{"formula": "AlGaIn2Se6", "sg": "P-6m2", "xc": "r2SCAN", "remark": "doubtful: it includes the strain energy of another functional's geometry", "formation enthalpy [eV atom⁻¹]": -0.61}
{"formula": "Bi2VMnBr2", "sg": "Pm", "xc": "SevenNet-0 (machine-learned potential)", "remark": "not the ground state", "formation enthalpy [eV atom⁻¹]": -0.22}
{"formula": "Fe3Cr3Ge2", "sg": "Amm2", "case": "+1.5% [100]/[010] shear strain", "xc": "PBEsol", "density of states N(E) averaged over approximately EF ± 0.2 eV [states/eV per atom]": 0.919, "spin polarization around the Fermi energy [%]": 1.06, "maximum local spin moment [μB]": 1.944, "strain energy Es [meV atom⁻¹]": 0.510, "τ [GPa]": 0.924}
{"formula": "Re2SSeTe2", "sg": "P3m1", "xc": "LDA", "density of states N(E) averaged over approximately EF ± 0.2 eV [states/eV per atom]": 0.837}
{"formula": "TaSi3C2Ge2", "sg": "Pm", "xc": "SevenNet-l3i5 (machine-learned potential)", "G_Hill [GPa]": 38.48, "E_VRH [GPa]": 104.5, "polycrystalline Poisson's ratio ν (Hill average)": 0.358, "polycrystalline longitudinal sound velocity [km/s]": 5.506, "shear sound speed (polycrystalline) [km/s]": 2.587, "ΘD (elastic) [K]": 346.3}
{"formula": "hafnium silicon telluride (HfSiTe)", "case": "2D form", "xc": "r2SCAN", "computed Eg [eV]": 0.00}
{"formula": "Al2Ga3As3Sb2", "sg": "I-4m2", "case": "uniaxial strain ε = -0.75% along [110]", "xc": "PBE", "strain energy Es [meV atom⁻¹]": 0.317, "σ (uniaxial, tension positive) [GPa]": -0.480}
{"formula": "In2Bi2As3Br3", "case": "2D form", "xc": "HSE06@PBE", "remark": "doubtful", "electron affinity (EA) [eV]": 4.85}
{"formula": "GaIn3Se2S2", "sg": "P3m1", "xc": "PET-OMat-S+D3(BJ) (machine-learned potential)", "bulk modulus B [GPa]": 30}
{"formula": "Cu", "sg": "Fm-3m", "observed": "bulk modulus = 142 GPa (0 K)", "xc": "SevenNet-l3i5 (machine-learned potential)", "bulk modulus B [GPa]": 155}
{"formula": "SnGeSeTe", "case": "2D form, εxx = +3%, other strain components zero, x ∥ shortest lattice vector", "xc": "rev-vdW-DF2", "average nearest-neighbor distance [Å]": 2.730, "thickness d from the bottommost to the topmost atom [Å]": 8.650, "distance from germanium to the closest atom in its first coordination shell [Å]": 2.539, "longest Ge–X distance (X = first-shell neighbor) [Å]": 2.854}
{"formula": "CdSnSeTe", "sg": "Ima2", "xc": "r2SCAN", "electron effective mass m* [m0]": 0.34}
{"formula": "tetragonal BaTiO3", "sg": "P4mm", "case": "+2% biaxial strain in the (001) plane", "observed": "unstrained BaTiO3 (P4mm): smallest direct gap = 3.05 eV (298 K, optical absorption)", "xc": "PBE", "computed minimum direct band gap [eV]": 2.166}
{"formula": "BaCaTi2O6", "sg": "P4/mmm", "xc": "WC", "remark": "doubtful", "mh* (harmonic average over directions) [m0]": 1.149}
{"formula": "hexagonal diamond silicon", "case": "(10-10) biaxial strain, ε = +1%", "observed": "unstrained Si (diamond, Fd-3m): density = 2.3296 g/cm³ (298 K, X-ray density); unstrained Si (δ, hP4, P63/mmc): a = 3.8, c = 6.28 Å (metastable, decompressed from β-Si)", "xc": "PBE", "length of lattice vector c [Å]": 6.426, "D_calc [g/cm^3]": 2.249, "average nearest-neighbor distance [Å]": 2.366, "distance from silicon to the closest atom in its first coordination shell [Å]": 2.366, "longest Si–X distance (X = first-shell neighbor) [Å]": 2.399, "out-of-plane strain normal to (10-10) [%]": -0.438}
{"formula": "AuAgBa2As2", "sg": "P-6m2", "xc": "MACE-MPA-0 (machine-learned potential)", "stiffness matrix element C44 [GPa]": 26.10, "polycrystalline Poisson's ratio ν (Hill average)": 0.240, "polycrystalline longitudinal sound velocity [km/s]": 3.516, "shear sound speed (polycrystalline) [km/s]": 2.055, "ΘD (elastic) [K]": 222.9}